## potassium dioxodithiomolybdate (K₂MoO₂S₂) (C2/c, monoclinic), Sb(S) defect, 1 in 8
HSE06 results
remark: doubtful: it includes the strain energy of another functional's geometry
ΔE_sub: 3.13 eV

## Sr4BiTe3 (Pm-3m), I substituting for Te, 1 in 12
PBEsol results
ΔE_sub: -1.08 eV

## YPdZnGe2 (I-4m2), Cu substituting for Pd, 1 in 5
PBEsol results
ΔE_sub: 1.06 eV

## Rh₅Sn₃ (Cmmm, orthorhombic), Ga(Sn) defect (8-fold site), 1 in 12
MACE-MPA-0 (machine-learned potential) results
ΔE_sub: -0.36 eV

## Ca2Ga2O5 (Ima2), Cd substituting for Ca, 1 in 8
vdW-DF2 results
remark: doubtful: it includes the strain energy of another functional's geometry
ΔE_sub: 4.80 eV

## cubic strontium titanium oxide, Ba(Sr) defect, 1 in 8
PET-OMat-S (machine-learned potential) results
ΔE_sub: 0.43 eV

## Al₇P₅As₂ (R3m, rhombohedral), Te(As) defect (site 1 of 2), 1 in 8
HSE06 results
remark: doubtful: it includes the strain energy of another functional's geometry
ΔE_sub: 1.48 eV

## Ga₃AlP₃As (Pmm2, orthorhombic), O(P) defect (site 3 of 6), 1 in 12
PBEsol results
ΔE_sub: -0.62 eV

## Pt₂Zn₃Sn₂ (P6₃/mmc, hexagonal), Ag(Zn) defect (9-fold site), 1 in 18
PBEsol results
ΔE_sub: 0.76 eV

## ordered In₀.₆₂₅Al₀.₃₇₅As (R3m, rhombohedral), Si(As) defect (site 3 of 8), 1 in 24
HSE06 results
remark: doubtful: it includes the strain energy of another functional's geometry
ΔE_sub: 2.30 eV

## chalcopyrite silver aluminium telluride, Pb(Ag) defect, 1 in 8
PET-OMat-S (machine-learned potential) results
ΔE_sub: 0.81 eV

## MgSc₂Al₉ (P4/mmm, tetragonal), W(Sc) defect, 1 in 8
PBEsol results
ΔE_sub: 2.14 eV

## KClF₂ (R-3m, rhombohedral), Se(Cl) defect, 1 in 8
PBEsol results
ΔE_sub: 0.69 eV

## argutite (germanium oxide), Be(Ge) defect, 1 in 8
LDA results
remark: doubtful: it includes the strain energy of another functional's geometry
ΔE_sub: 3.01 eV

## Sc₆FeZn₅ (C2/m, monoclinic), Lu(Sc) defect (next to 1 Fe, 6 Sc and 7 Zn), 1 in 12
WC results
remark: doubtful: it includes the strain energy of another functional's geometry
ΔE_sub: 0.15 eV

## InGeO₃ (P-31m, trigonal), As(Ge) defect, 1 in 6
PBEsol results
ΔE_sub: 1.95 eV

## rhombohedral bismuth(III) telluride (R-3m, rhombohedral), Si(Te) defect (6-fold site), 1 in 21
r2SCAN+D3(BJ)-ATM results
ΔE_sub: 3.06 eV

## PdGeSe₃ (C2/m, monoclinic), Ga(Ge) defect, 1 in 6
HSE06 results
remark: doubtful: it includes the strain energy of another functional's geometry
ΔE_sub: 0.33 eV

## K₂MgH₄Cr₂O₁₀ (P-1, triclinic), As(O) defect (site 3 of 5), 1 in 20
PBEsol results
ΔE_sub: 5.49 eV

## Hg₂Zn₂STe₃ (Cm, monoclinic), Sb(Zn) defect (next to 4 Te), 1 in 8
PBEsol results
ΔE_sub: 2.23 eV

## In₄Ga₄As₃Sb₅ (P1, triclinic), S(As) defect (site 2 of 2), 1 in 6
r2SCAN results
remark: doubtful
ΔE_sub: -0.11 eV

## La6SbBi5 (C2/m), As substituting for Bi (site 1 of 3), 1 in 15
LDA results
remark: doubtful: it includes the strain energy of another functional's geometry
ΔE_sub: -0.64 eV

## Ta2Nb4As3P3 (C2), Sb substituting for P (next to 3 Nb and 3 Ta), 1 in 9
r2SCAN results
ΔE_sub: 2.53 eV

## Ag₃Cu₃Al (R3m, rhombohedral), In(Ag) defect (site 3 of 3), 1 in 12
PET-OMat-S (machine-learned potential) results
ΔE_sub: -0.22 eV

## Hf₄Ti₂Al₃C₃ (C2/c, monoclinic), Ge(C) defect (site 2 of 2), 1 in 6
r2SCAN-L results
remark: doubtful: it includes the strain energy of another functional's geometry
ΔE_sub: 3.53 eV

## Nb₃WSeTe₇ (Cm, monoclinic), Ta(Nb) defect (site 2 of 3), 1 in 9
SevenNet-0 (machine-learned potential) results
remark: doubtful: it includes the strain energy of another functional's geometry
ΔE_sub: 0.29 eV

## AuCu₄Zn₄ (I4/mmm, tetragonal), Hg(Zn) defect, 1 in 12
r2SCAN results
ΔE_sub: 0.87 eV

## Ba₂LaTaO₆ (R-3, rhombohedral), Y(Ba) defect, 1 in 8
r2SCAN+rVV10+SOC results
ΔE_sub: 1.36 eV

## La₂Pd₄GaAl₃ (C222, orthorhombic), K(La) defect, 1 in 6
MACE-MPA-0 (machine-learned potential) results
remark: doubtful
ΔE_sub: 2.24 eV

## Nb₆SnSe₈ (P-3, trigonal), S(Se) defect (6-fold site), 1 in 16
BEEF-vdW results
remark: doubtful: it includes the strain energy of another functional's geometry
ΔE_sub: -0.60 eV

## D022 TaPd₃ (I4/mmm, tetragonal), As(Ta) defect, 1 in 9
HSE06 results
ΔE_sub: 1.12 eV

## Sr2HfAlO6 (Fm-3m), Zr substituting for Sr, 1 in 8
HSE06 results
ΔE_sub: -5.47 eV